{"compound": "CoNi4Si10", "space_group": "Immm, orthorhombic", "system": "point defect Cu_Ni (site 1 of 2), 12.5% Cu-doped", "method": "DFT-PBE", "cell length a [Å]": 3.844, "cell parameter along the b axis [Å]": 5.448, "lattice parameter c [Å]": 19.21, "mean dopant–neighbour distance over the 8 closest atoms [Å]": 2.404, "relative change in volume per atom [%]": 1.256}
{"compound": "Ta2Nb3N5", "space_group": "P-6m2, hexagonal", "method": "DFT-r2SCAN", "cell length a [Å]": 2.946, "lattice parameter c [Å]": 14.40}
{"compound": "Ni2AuSn", "space_group": "Fm-3m, cubic", "method": "DFT-PBE", "cell length a [Å]": 6.203, "volumetric mass density [g/cc]": 12.05, "mean NN distance [Å]": 2.686, "smallest interatomic separation [Å]": 2.686}
{"compound": "defect chalcopyrite CdAl2Se4", "measured": "a = 5.747, c = 10.68 Å (defect chalcopyrite, 298 K)", "method": "DFT-r2SCAN", "cell length a [Å]": 5.821, "lattice parameter c [Å]": 10.76}